Calculated properties

formula, case, theory, remark, "minimum segregation energy over all sites, relative to a substitutional site in bulk RuAl (negative if bound) [eV]"
Al substituting for Ru at the Σ5 (310)[001] symmetric tilt grain boundary in CsCl-type RuAl, one antisite atom per 0.84 nm², RPBE, not checked against measurements, -1.11